First-principles data

[r²SCAN] La3 Sn1 [Pm-3m]: formation energy = -0.56 eV per atom
[r²SCAN] K2GeF6 [P63mc]: formation energy = -3.00 eV per atom [observed: K2GeF6 (P-3m1): formation enthalpy -2603 kJ/mol (298 K)]
[r2SCAN+D4] HfAsNBr2 [P21/m]: formation energy = -1.25 eV per atom
[r2SCAN+rVV10] ScC2N3Te [Pmma]: formation energy = -0.23 eV per atom
[r2SCAN+rVV10] zinc phosphorus triselenide (Zn₂P₂Se₆) [R-3]: formation energy = -0.38 eV per atom
[r²SCAN] Na2La2Ti3O10 [I4/mmm]: formation energy = -3.29 eV per atom
[r2SCAN+rVV10] Ge1 Te1 Zr1 [P4/nmm]: formation energy = -0.92 eV per atom
[r2SCAN+rVV10] Cs1 In3 Sc2 Te8 [C2/m]: formation energy = -0.90 eV per atom